ωB97M-V//ωB97X-D3(BJ) run on gaseous In(CF3)2, name: bis(trifluoromethyl)indium finished: In 5p AO contribution to the ionized MO (vertical ionization) = 34 %, In 5s AO contribution to the ionized MO (vertical ionization) = 29 %, C 2p AO contribution to the ionized MO (vertical ionization) = 11 %, F 2p AO contribution to the ionized MO (vertical ionization) = 10 %, C 2s AO contribution to the ionized MO (vertical ionization) = 8 %, ionized-orbital character not attributable to occupied free-atom shells (vertical ionization) = 8 %